Compound & Symmetry & Functional & Remark & Energy of mixing from Zn2InPN4 and Zn2InAsN4 in the Pmn21 structure [meV/atom] \\
\hline
Zn4In2AsPN8 & Pm & DFT-HSE06 & doubtful: it includes the strain energy of another functional's geometry & 4.594 \\